Calculated properties

optB88-vdW//r2SCAN+rVV10 gives H2O adsorbed on a full inhibitor layer of butanoic acid (bound by nPrCOOH → C4H7O2* + ½ H2; 6.3 per nm²) on clean Ru(0001) (1.57 nm² supercell) (remark: r2SCAN+rVV10 missed its lab check on layers' densities and losses; includes a rearrangement of the surface) a molecular ΔE_ads (negative for binding) of -0.79 eV.

ωB97M-V//r2SCAN+rVV10 gives the reaction O-H* + HfCl4 → O-HfCl3* + HCl at a full inhibitor layer of butanethiol (bound by BuSH + OH* → C4H9S* + H2O; 3.8 per nm²), less one molecule per cell, on hydroxyl-covered (-111) face of monoclinic-phase HfO2 with 2.3 singly coordinated and 2.3 bridging OH species per nm² (1.31 nm² supercell) (remark: not checked against measurements) an adsorbed-product state energy with respect to the isolated reactants of -1.44 eV and a reaction energy to the fully separated products, referenced to the separated reactants of -1.10 eV.